DFT results

crystal & space group & system & theory & remark & result \\
\hline
bixbyite yttrium oxide & - & hafnium dopant on an yttrium site complexed with a native oxygen interstitial, charge +1, on the Y site with 6 O at 2.25 to 2.33 Å, atom: Hf with 7 O at 2.10 to 2.19 Å, part of the defect & PBEsol ΔSCF on r2SCAN geometries & such values missed their lab check, which had only other elements; the frozen core may make Hf's shifts 10 to 20% too large & Hf 4f core-level binding energy shift relative to substitutional Hf on the Y site in charge state +1 -0.12 eV \\
Mo & Im-3m & randomly placed Ru atoms on Mo sites, 6.0 per 100 lattice sites & LDA on PBEsol geometries & - & N(EF) 0.77 states/(eV atom) \\
the aqueous oxidation of the Si-C bond of Si(OSiH3)(OH)2-CH3 (a cluster model of a low-k organosilicate) by H2O2 & - & 3 further explicit waters, etchant at 1 mol/L, multistep oxidation & LC-ωPBE-D3(BJ)/SMD//B3LYP-D4 & this method missed its lab check; the change with temperature is unreliable & per-bond log10 TST rate (rate in s⁻¹) for 1 M etchant at T = 80 °C -17.7 \\
single Br atom on pristine freestanding graphene & - & - & r2SCAN+rVV10 & bonds of the sheet break open; the atom probably desorbs more easily than it passes & ZPE correction to the sheet-crossing activation energy from the adsorbed state 0.01 eV \\
atomic H adsorbed on Al-terminated θ-CuAl2(001) precovered with 2.2 hfac per nm² & - & 1.83 nm² cell, hfac: hexafluoroacetylacetonate & rev-vdW-DF2 & the layer rearranges into a lower form than its reference; the search may have missed a lower arrangement of the layer & total net Bader charge summed over the adsorbate atoms -0.81 e; adsorption-induced work function change 0.02 eV; highest unscaled harmonic adsorbate frequency ω_max 1505 cm^-1 \\
GaN capped with Si3N4 on its polar surfaces & - & Si atom (bonded to 4 N at 1.68 to 1.96 Å; 2.4 Å from the defect's centre; 4.9 Å into the amorphous Si3N4 from the interface at the Ga face (0001) of GaN) at an N vacancy (charge +3; 3.7 Å into the amorphous Si3N4 from the interface at the Ga face (0001) of GaN) in a stack & HSE06 hybrid DFT & one small model of the interface; includes a wider rearrangement of the stack; a bond of the stack has broken; a lower structure may be missing & ground-state Si partial charge from intrinsic atomic orbitals 1.51 e \\
monoclinic HfO2 & P21/c & Zr on Hf's site next to interstitial O, charge +1, spin 1/2, about C1 symmetry, nucleus: O with 3 Hf at 2.05 to 2.13 Å and 1 O at 2.29 Å, 2.29 Å from the atom with the most spin & HSE06 hybrid DFT & this charge is never the stable one & ¹⁷O HFC principal value Aii (lowest in magnitude) -5.83 MHz; ¹⁷O A-tensor eigenvalue of intermediate magnitude -6.24 MHz; principal component of A(¹⁷O) with the largest absolute value -59.1 MHz; core-polarization contribution to the ¹⁷O isotropic hyperfine coupling constant 14.9 MHz \\
hydroxylated m-ZrO2(001) slab carrying 7.5 bridging OH groups per square nanometre & - & reaction O-Ti(OiPr)3* + H2O → O-Ti(OH)(OiPr)2* + iPrOH (co-reactant's ligand exchange; following O-H* + Ti(OiPr)4 → O-Ti(OiPr)3* + iPrOH; the grafted Ti is bonded to two O and one OH of the surface), in-plane supercell area of 1.07 nm² & r2SCAN+rVV10 & - & zero-point vibrational energy (ZPVE) correction to the barrier from the adsorbed state 0.00 eV; ΔZPE (separated reactants → transition state) 0.11 eV; ΔZPE_ads (pre-reaction state) 0.11 eV; ZPE correction to the reaction energy from separated reactants to separated products 0.11 eV \\